DFT results

r2SCAN run on monoclinic Al₂Hf₃Pd₃ [C2/m] finished: atomic volume = 17.7 Å³ per atom
r2SCAN+U run on CdI2-type NiO₂, spin-unpolarized finished: atomic volume = 10.3 Å³ per atom